Formula	Space group	Case	Theory	Result	measured
B1 Ba1 H4 I1	R3m	-	DFT (r2SCAN)	ΔH_f -0.82 eV/atom	-
Au1 K2 Sb1	P63/mmc	-	r2SCAN+rVV10	ΔH_f -0.47 eV/atom	-
Cd1 P4 Sn5	I4/m	-	DFT-PBEsol	crystallographic density D_x 6.28 g/cm3; DOS at E_F 0.42 per eV per atom	-
double perovskite LiLa2SbO6	-	-	DFT (r2SCAN)	computed band gap E_g 4.93 eV	-
Al1 As1 Se1 Zn1	R3m	-	a calculation of effective masses (r2SCAN on HSE06's structure, without spin-orbit coupling)	average hole effective mass 0.53 m₀; conduction-band density of states effective mass 0.14 m₀; m*_e along the lightest axis 0.14 m₀; largest principal value of the conduction-band effective mass tensor 0.16 m₀; interband spacing to the next-higher band at the electron band edge 1.01 eV; hole density-of-states effective mass 1.31 m₀	-
Mg2AlC	P-3m1	-	r2SCAN+rVV10	crystallographic density D_x 2.24 g/cm3; E_compound − E_competing phases 73 meV per atom; cohesive energy E_c 3.82 eV/atom; DOS at E_F 0.19 per eV per atom	-
Hg1 I4	C222	-	r2SCAN+rVV10	V/N 43.9 Å³/atom	-
Ga2 N4 Sr3	Pnnm	-	DFT (r2SCAN)	computed band gap E_g 0.99 eV	-
F3 Sc1	Pm-3m	-	DFT (r2SCAN)	ΔH_f -4.26 eV/atom	formation enthalpy -1648 kJ/mol, or -4.27 eV/atom (298 K)
Cd1 K2 S4 Sn1	I-4	-	DD-RSH-CAM with spin-orbit coupling	computed band gap E_g 3.84 eV	Cd1 K2 S4 Sn1 (monoclinic): band gap 2.2 eV
Ba2TiNbO5S	P4mm	wavelength: 633, thickness: 10	DFT (r2SCAN)	lowest plasma energy ħω_p over all polarisations 0.09 eV; width of the transparency window above the lowest plasmon 1.94 eV; R at 633 nm 11 %; localized surface plasmon resonance quality factor −ε_1/ε_2 at 633 nm 0.00; CIELAB L* 43; redness (a*) 0.00	-
F4 Sb1	C2	-	hybrid DFT (HSE06)	computed band gap E_g 4.79 eV	-